DFT results

| compound | space group | system | theory | surface energy σ [J m⁻²] |
|---|---|---|---|---|
| YAgS2 | C2 | (100) surface, 10.0 Å film | PBEsol | 0.57 |